Formula & Symmetry & Method & Result \\
\hline
TiMoCo3Pt3 & P-4m2 & DFT-r2SCAN & electronic density of states near the Fermi level (within about 0.2 eV) 0.640 states/eV per atom; spin polarization near E$_F$ -24.90 %; largest local spin magnetic moment μ$_{spin}$ 1.799 Bohr magnetons \\
monoclinic C$_3$H$_6$WN$_2$O$_6$ & P2$_1$/m & r²SCAN+rVV10 & V/N 10.3 Å³ per atom \\